First-principles data

HfSn$_{4}$S$_{9}$Se, neutral V$_\text{S}$ (site 9 of 9) in a sheet, 30-atom supercell, elemental reference states by PET-OMAD-S (machine-learned potential) => formation energy E$_{f}$ 1.77 eV
ZrMoCN (P3), neutral Mo-on-Zr antisite (3-fold site), 36-atom cell, from the pure elements by SevenNet-l3i5 (machine-learned potential) => formation energy E$_{f}$ 1.02 eV
orthorhombic Pb$_{4}$Sn$_{3}$S$_{7}$ (Imm2, No. 44), neutral Sn$_\text{S}$ (site 3 of 7), 28-atom supercell, elemental reference states by PET-OMat-S (machine-learned potential) => formation energy E$_{f}$ 2.44 eV
monoclinic Sn$_{3}$GeO$_{8}$ (Cm, No. 8), neutral V$_\text{Sn}$ (site 1 of 3), 36-atom supercell, elemental reference states by DFT (r2SCAN) => formation energy E$_{f}$ 12.02 eV
monoclinic Na$_{2}$YScSe$_{4}$ (P2/m, No. 10), neutral V$_\text{Y}$, 32-atom supercell, elemental reference states by DFT-PBEsol (remark: doubtful) => formation energy E$_{f}$ 8.15 eV
cubic Nb$_{2}$VMo (F$\bar{4}$3m, No. 216), neutral vanadium-on-niobium antisite (next to 4 Mo and 4 Nb), 32-atom supercell, elemental reference states by mBEEF (remark: doubtful: it includes the strain energy of another functional's geometry) => formation energy E$_{f}$ 0.10 eV
MgY3Sc3Se8 (R-3m), neutral Sc interstitial, 30-atom cell, from the pure elements by r²SCAN+D3(BJ)-ATM => formation energy E$_{f}$ -0.12 eV
trigonal Cd$_{6}$S$_{2}$SeTe$_{3}$ (P3m1, No. 156), neutral Se$_\text{Te}$ (site 1 of 3), 36-atom supercell, elemental reference states by hybrid DFT (HSE06) (remark: doubtful: it includes the strain energy of another functional's geometry) => formation energy E$_{f}$ -0.46 eV
orthorhombic TaW$_{2}$SnS$_{8}$ (Imm2, No. 44), neutral F$_\text{i}$, 24-atom supercell, elemental reference states by rVV10 (remark: doubtful: the cells may differ in a second way, such as a distortion that only some of them made, so their differences needn't come from the stated change) => formation energy E$_{f}$ -1.91 eV
trigonal Hf$_{2}$Ni$_{3}$CuAl$_{2}$ (P3m1, No. 156), neutral Al$_\text{Ni}$ (next to 3 Al, 4 Hf and 4 Ni), 32-atom supercell, elemental reference states by DFT (LDA) (remark: doubtful: it includes the strain energy of another functional's geometry) => formation energy E$_{f}$ 0.49 eV
Ti3Pt4Si4 (C2/m), neutral Pt-on-Ti antisite (13-fold site), 33-atom cell, from the pure elements by PET-OMAD-S (machine-learned potential) => formation energy E$_{f}$ 1.46 eV
Ta4CoP (I422), neutral Ta-on-Co antisite, 24-atom cell, from the pure elements by hybrid DFT (HSE06) (remark: doubtful: it includes the strain energy of another functional's geometry) => formation energy E$_{f}$ 3.05 eV
zirconium fluoride, neutral V$_\text{Zr}$ in a sheet, 40-atom supercell, Zr-rich conditions by DFT (LDA) (remark: doubtful: it includes the strain energy of another functional's geometry) => formation energy E$_{f}$ 23.17 eV
triclinic Cd$_{3}$Zn$_{3}$STe$_{5}$ (P1, No. 1), neutral V$_\text{Cd}$ (site 1 of 3), 24-atom supercell, elemental reference states by hybrid DFT (HSE06) (remark: doubtful: it includes the strain energy of another functional's geometry) => formation energy E$_{f}$ 3.26 eV
orthorhombic Al$_{2}$NP (Pmn2$_{1}$, No. 31), neutral H$_\text{i}$, 32-atom supercell, elemental reference states by DFT-PBEsol => formation energy E$_{f}$ 0.30 eV
Zn2SnSe4 (P-42m), neutral Sn vacancy, 28-atom cell, from the pure elements by WC (remark: doubtful: it includes the strain energy of another functional's geometry) => formation energy E$_{f}$ 2.53 eV
hexagonal MgScGa (P6$_{3}$/mmc, No. 194), neutral V$_\text{Ga}$, 36-atom supercell, elemental reference states by DFT (r2SCAN) => formation energy E$_{f}$ 2.47 eV
monoclinic SnGe$_{4}$SSe$_{4}$ (Cm, No. 8), neutral V$_\text{Se}$ (site 4 of 4), 30-atom supercell, elemental reference states by DFT-PBEsol => formation energy E$_{f}$ 2.05 eV
tetragonal Ca$_{2}$AgZn$_{4}$Ge$_{3}$ (P$\bar{4}$m2, No. 115), neutral Zn$_\text{Ca}$, 30-atom supercell, elemental reference states by r²SCAN+D3(BJ)-ATM => formation energy E$_{f}$ 3.06 eV
monoclinic La$_{2}$Pt$_{6}$Pd$_{2}$P (Cm, No. 8), neutral V$_\text{Pt}$ (6-fold site), 33-atom supercell, elemental reference states by DFT-PBEsol => formation energy E$_{f}$ 1.25 eV
tetragonal HfNbTi$_{3}$C$_{5}$ (I4mm, No. 107), neutral V$_\text{C}$ (next to 6 Ti), 50-atom supercell, elemental reference states by hybrid DFT (HSE06) (remark: doubtful: it includes the strain energy of another functional's geometry) => formation energy E$_{f}$ 0.81 eV
trigonal HfNiCuIn (P$\bar{3}$m1, No. 164), neutral Ni$_\text{Cu}$, 32-atom supercell, elemental reference states by r²SCAN+rVV10 => formation energy E$_{f}$ -0.36 eV
trigonal ScNi$_{2}$P$_{2}$ (P$\bar{3}$m1, No. 164), neutral Ni$_\text{P}$, 30-atom supercell, elemental reference states by DFT-PBEsol => formation energy E$_{f}$ 3.09 eV
monoclinic CdHg$_{2}$Zn$_{2}$Te$_{5}$ (Cm, No. 8), neutral V$_\text{Hg}$ (site 1 of 2), 30-atom supercell, elemental reference states by hybrid DFT (HSE06) (remark: doubtful: it includes the strain energy of another functional's geometry) => formation energy E$_{f}$ 2.13 eV